{"formula": "ordered Ga0.2Al0.8As0.8Sb0.2", "sg": "Imm2", "xc": "HSE06", "calculated bandgap energy [eV]": 1.65}
{"formula": "Pt5Cu", "sg": "P-6m2", "xc": "HSE06", "mean atomic volume [Å³ per atom]": 14.8}